Calculated properties

With r2SCAN+rVV10, we obtain for the etch step (*Ge)2(*GeH)Ge(SH) + H2O(g) + H2O(g) → (*Ge)(*GeH)Ge(OH)(SH) + *GeH + H2O(g) (H2O breaking the Ge-Ge back bond, with a second H2O as the proton's relay) on germanium (100)-(2×1) whose dimers each hold one SH and one hydrogen, with all SH on the same side of the row (at a site where one Ge atom starts bonded to S at 2.26, Ge at 2.45, Ge at 2.46, Ge at 2.50 Å, 1.28 nm² cell) a ZPVE correction to the activation barrier from the adsorbed state of -0.15 eV, a zero-point contribution to the energy of the transition state above the separated reactants of 0.03 eV, a zero-point-energy correction to the reactant co-adsorption energy before reaction of 0.18 eV and a difference in zero-point vibrational energy between the separated products and the separated reactants of -0.01 eV.

With r2SCAN+rVV10, we obtain for the reaction O-Si(OH)(OEt)2* + H2O → O-Si(OH)2(OEt)* + EtOH (co-reactant's ligand exchange; following O-H* + Si(OEt)4 → O-Si(OEt)3* + EtOH and then O-Si(OEt)3* + H2O → O-Si(OH)(OEt)2* + EtOH; the grafted Si is bonded to one O of the surface) on hydroxylated α-cristobalite SiO$_{2}$(101) (single silanols, 4.9 OH/nm²) (1.63 nm² cell) a ZPE(TS) − ZPE(adsorbed reactants) of -0.10 eV, a zero-point correction to E$_{TS}$ − E(separated reactants) of 0.02 eV, a ZPE contribution to the adsorption energy of the intact reactant of 0.12 eV and a vibrational zero-point energy of the separated products relative to the separated reactants of 0.05 eV.

Calculations on the etch step (*N)3Si(NH2) + HF(g) + NH3(g) → (*N)3SiF + NH3(g) + NH3(g) (HF replacing NH2, with NH3 as the proton's relay) on a-Si$_{3}$N$_{4}$ surface at coverages of 4.3 nm⁻² for NH$_{2}$ and 4.3 nm⁻² for NH (at the Si that starts bonded to N at 1.72, N at 1.75, N at 1.77 and N at 1.77 Å, whose 1.72 Å bond breaks, 1.16 nm² cell) with r2SCAN+rVV10 (remark: one patch of a glass that a learned potential made; one site of one small amorphous model; the surface is metastable, as it has a lower form) yield a change in zero-point energy from the adsorbed reactant to the transition state of -0.06 eV and a ZPVE correction to ΔE$_{coads}$ of the two molecules in the pre-reaction state of 0.23 eV.